crystal & space group & method & result \\
\hline
Pt2SbSn & Pmma & r2SCAN & mean atoms-in-molecules (AIM) charge on Pt -0.81 e; mean atoms-in-molecules (AIM) charge on Sn 0.91 e; mean atoms-in-molecules (AIM) charge on Sb 0.71 e \\
Hf7As2P2 & Imm2 & r2SCAN & mean atoms-in-molecules (AIM) charge on Hf 1.09 e; mean atoms-in-molecules (AIM) charge on As -1.77 e; mean atoms-in-molecules (AIM) charge on P -2.03 e \\
Ca3PSb & Cm & r2SCAN+rVV10 & mean atoms-in-molecules (AIM) charge on Ca 1.41 e; mean atoms-in-molecules (AIM) charge on Sb -2.09 e; mean atoms-in-molecules (AIM) charge on P -2.14 e \\
Br2Cu3F6Ge & C2/m & r2SCAN+U & mean atoms-in-molecules (AIM) charge on Cu 0.85 e; mean atoms-in-molecules (AIM) charge on Ge 2.79 e; mean atoms-in-molecules (AIM) charge on Br -0.40 e; mean atoms-in-molecules (AIM) charge on F -0.75 e \\
CsO18P6VZn & P1 & r2SCAN+U & mean atoms-in-molecules (AIM) charge on Cs 0.94 e; mean atoms-in-molecules (AIM) charge on Zn 1.50 e; mean atoms-in-molecules (AIM) charge on V 2.10 e; mean atoms-in-molecules (AIM) charge on P 3.88 e; mean atoms-in-molecules (AIM) charge on O -1.55 e \\
tin(II) sulfate (SnSO4) & Pnma & r2SCAN+rVV10 & mean atoms-in-molecules (AIM) charge on Sn 1.60 e; mean atoms-in-molecules (AIM) charge on S 4.06 e; mean atoms-in-molecules (AIM) charge on O -1.42 e \\
SrHgPb & P63mc & r2SCAN & mean atoms-in-molecules (AIM) charge on Sr 1.38 e; mean atoms-in-molecules (AIM) charge on Hg -0.77 e; mean atoms-in-molecules (AIM) charge on Pb -0.62 e \\
Mn3Nb2Ni & P63/mmc & r2SCAN & mean atoms-in-molecules (AIM) charge on Nb 0.67 e; mean atoms-in-molecules (AIM) charge on Mn -0.14 e; mean atoms-in-molecules (AIM) charge on Ni -0.93 e \\
Ga3VZr4 & I4/mcm & r2SCAN & mean atoms-in-molecules (AIM) charge on Zr 1.11 e; mean atoms-in-molecules (AIM) charge on V 0.45 e; mean atoms-in-molecules (AIM) charge on Ga -1.63 e \\
Al2CuNi9 & P4/mmm & r2SCAN & mean atoms-in-molecules (AIM) charge on Ni -0.46 e; mean atoms-in-molecules (AIM) charge on Cu 0.04 e; mean atoms-in-molecules (AIM) charge on Al 2.06 e \\
CGaSc2V & P4/mmm & r2SCAN & mean atoms-in-molecules (AIM) charge on Sc 1.56 e; mean atoms-in-molecules (AIM) charge on V 0.81 e; mean atoms-in-molecules (AIM) charge on Ga -1.71 e; mean atoms-in-molecules (AIM) charge on C -2.23 e \\
C16H15NO3 & P-1 & r2SCAN+rVV10 & mean atoms-in-molecules (AIM) charge on C 0.24 e; mean atoms-in-molecules (AIM) charge on H 0.07 e; mean atoms-in-molecules (AIM) charge on O -1.17 e; mean atoms-in-molecules (AIM) charge on N -1.26 e \\
Ca8InMg2 & Imm2 & r2SCAN & mean atoms-in-molecules (AIM) charge on Ca 1.13 e; mean atoms-in-molecules (AIM) charge on Mg -2.96 e; mean atoms-in-molecules (AIM) charge on In -3.13 e \\
B2CaRu2 & C2/c & r2SCAN & mean atoms-in-molecules (AIM) charge on Ca 1.41 e; mean atoms-in-molecules (AIM) charge on Ru -0.45 e; mean atoms-in-molecules (AIM) charge on B -0.25 e \\
Ga3Ti5 & P63/mcm & r2SCAN & mean atoms-in-molecules (AIM) charge on Ti 1.07 e; mean atoms-in-molecules (AIM) charge on Ga -1.78 e \\
Ag4Al3Ca2 & Cmce & r2SCAN & mean atoms-in-molecules (AIM) charge on Ca 1.38 e; mean atoms-in-molecules (AIM) charge on Ag -1.23 e; mean atoms-in-molecules (AIM) charge on Al 0.72 e \\
In2Pd5Ti & I4/mmm & r2SCAN & mean atoms-in-molecules (AIM) charge on Ti 1.57 e; mean atoms-in-molecules (AIM) charge on Pd -0.53 e; mean atoms-in-molecules (AIM) charge on In 0.53 e \\
C26H30Cu2N4O10 & P-1 & r2SCAN+rVV10 & mean atoms-in-molecules (AIM) charge on N -1.32 e; mean atoms-in-molecules (AIM) charge on H 0.08 e; mean atoms-in-molecules (AIM) charge on Cu 1.19 e; mean atoms-in-molecules (AIM) charge on C 0.49 e; mean atoms-in-molecules (AIM) charge on O -1.22 e \\
CuMg3Pd2 & P4/mmm & r2SCAN & mean atoms-in-molecules (AIM) charge on Mg 1.57 e; mean atoms-in-molecules (AIM) charge on Pd -1.65 e; mean atoms-in-molecules (AIM) charge on Cu -1.42 e \\
AgMg2GaTe4 & I-42m & r2SCAN+rVV10 & mean atoms-in-molecules (AIM) charge on Ag 0.16 e; mean atoms-in-molecules (AIM) charge on Mg 1.60 e; mean atoms-in-molecules (AIM) charge on Ga 0.75 e; mean atoms-in-molecules (AIM) charge on Te -1.03 e \\
LaMgAu2Zn & I-4m2 & r2SCAN & mean atoms-in-molecules (AIM) charge on La 1.65 e; mean atoms-in-molecules (AIM) charge on Mg 1.54 e; mean atoms-in-molecules (AIM) charge on Au -1.60 e; mean atoms-in-molecules (AIM) charge on Zn 0.00 e \\
C18H20N4NiO6 & P-1 & r2SCAN+rVV10 & mean atoms-in-molecules (AIM) charge on N -1.33 e; mean atoms-in-molecules (AIM) charge on H 0.23 e; mean atoms-in-molecules (AIM) charge on Ni 1.33 e; mean atoms-in-molecules (AIM) charge on C 0.39 e; mean atoms-in-molecules (AIM) charge on O -1.26 e \\
La6Ge3TeSe2 & C2/m & r2SCAN+rVV10 & mean atoms-in-molecules (AIM) charge on La 1.59 e; mean atoms-in-molecules (AIM) charge on Ge -1.83 e; mean atoms-in-molecules (AIM) charge on Te -1.29 e; mean atoms-in-molecules (AIM) charge on Se -1.38 e \\
Ga5MnRu6 & Cmmm & r2SCAN & mean atoms-in-molecules (AIM) charge on Mn 0.77 e; mean atoms-in-molecules (AIM) charge on Ru -0.56 e; mean atoms-in-molecules (AIM) charge on Ga 0.52 e \\